Simulation summary

| Compound | Space group | Case | Theory | Remark | Result |
|---|---|---|---|---|---|
| magnesium peroxide | Pa$\bar{3}$, No. 205 | -3% biaxial strain parallel to (001) | DFT-HSE06 | without LO-TO splitting | highest zone-center phonon 1004 cm-1 |
| LaGdGa$_2$Al$_6$ | Amm2, No. 38 | - | PET-OMat-S (machine-learned potential) | - | shear modulus (Hill average) 30.91 GPa; Young's modulus (Hill average) 80.96 GPa; highest zone-centre vibration of the computed cell 359.6 cm⁻¹; energy of mixing from LaGaAl3 and GdGaAl3 in the I4mm structure 4.939 meV/atom; Poisson's ratio (Hill average) 0.310; longitudinal speed of sound in a polycrystal 4.802 km/s |
| In$_4$P$_3$Te | Pm$\bar{3}$m, No. 221 | - | DFT-r2SCAN | doubtful: the cell and its end members may not have kept one structure | energy of mixing from InTe and InP in the Fm-3m structure 85.61 meV/atom |
| Hg2Zn3S5 | R3m | +2% uniaxial strain along [11-20] | DFT (LDA) | - | volume 21.1 Å³/atom |
| BaAu3 | R-3m | - | DFT-PBEsol | - | resistivity at 300 K 21.5 μΩ cm |
| LuSc3B8 | P6/mmm | - | PET-OMat-S (machine-learned potential) | - | formation energy -0.78 eV/atom |
| MgAcSiBr | R$\bar{3}$m, No. 166 | with the lattice vectors of MgAcGeBr | DFT (LDA) | - | calculated smallest direct gap 0.919 eV |
| CdSiN$_2$ | I$\bar{4}$2d, No. 122 | - | DFT (LDA) | - | volume 11.4 Å³/atom |
| V$_5$Fe$_3$ | Cmmm, No. 65 | - | DFT-PBEsol | - | formation energy -0.20 eV/atom |
| calcium iodide | P$\bar{6}$2m, No. 189 | - | mBEEF | - | volume 36.3 Å³/atom |
| Y2Co4AlGa3 | Amm2 | on the lattice of Y2Rh4AlGa3 | DFT-PBEsol | - | lowest optical phonon at the zone centre (negative if imaginary) 52.00 cm⁻¹ |
| B$_4$P$_2$AsSb | P3m1, No. 156 | - | PET-OMat-S (machine-learned potential) | - | elastic constant C44 96.15 GPa; Poisson's ratio (Hill average) 0.167; Vickers hardness (empirical estimate) 16.96 GPa; longitudinal speed of sound in a polycrystal 7.901 km/s; transverse speed of sound in a polycrystal 4.995 km/s; elastic Debye temperature 680.2 K |
| ordered HgS$_{0.4}$Se$_{0.2}$Te$_{0.4}$ | R3m, No. 160 | - | Stillinger-Weber (force field) | - | volume 28.8 Å³/atom |
| TiRhAl$_2$ | P4/mmm, No. 123 | with the lattice vectors of TiAgAl$_2$ | WC | - | density of states within about 0.2 eV of the Fermi level 0.688 states/eV per atom; mean Fermi velocity 3.488 10⁵ m/s |
| Ba$_2$HfTaO$_6$ | P4/mmm, No. 123 | - | DFT-PBEsol | - | lowest optical phonon at the zone centre (negative if imaginary) 84.74 cm⁻¹; resistivity from phonons at 300 K (in the basal plane) 20.26 μΩ cm; resistivity from phonons at 300 K (along c) 18.62 μΩ cm; electron-phonon coupling constant λ 0.229; electrons' mean free path at 300 K 11.68 nm |
| Nb$_6$IrPd | I4/mmm, No. 139 | - | DFT-PBEsol | - | bulk modulus 211 GPa |
| MgY$_2$Ni | Cmmm, No. 65 | - | vdW-DF3-opt1 | - | calculated band gap 0.00 eV |
| AgAl | P213 | - | SevenNet-l3i5 (machine-learned potential) | - | formation energy -0.08 eV/atom |
| AgCuAl$_4$ | P4/mmm, No. 123 | - | DFT-HSE06 | - | lowest optical phonon at the zone centre (negative if imaginary) 123.9 cm⁻¹ |
| Mg5Pt3 | Cmmm | - | DFT-PBEsol | - | density of states within about 0.2 eV of the Fermi level 0.312 states/eV per atom; shear modulus (Hill average) 33.75 GPa; Young's modulus (Hill average) 90.98 GPa; Poisson's ratio (Hill average) 0.348; longitudinal speed of sound in a polycrystal 4.020 km/s; transverse speed of sound in a polycrystal 1.941 km/s |
| Na$_2$CsNbO$_4$ | I$\bar{4}$2m, No. 121 | -3% biaxial strain parallel to (001) | HISS | - | volume 17.5 Å³/atom |
| Cd$_2$SnPbPAs$_3$ | P1, No. 1 | - | DFT-HSE06 | without LO-TO splitting | highest zone-center phonon 317 cm-1 |
| ordered In$_{2.5}$Ga$_{0.5}$S$_4$ | I$\bar{4}$, No. 82 | uniaxially strained by +2% along [110] | v2-sregTM | - | calculated band gap 0.00 eV |
| ordered Hf$_{0.75}$Ti$_{0.25}$NBr | Pm, No. 6 | - | rVV10 | - | electron effective mass 1.28 m_e |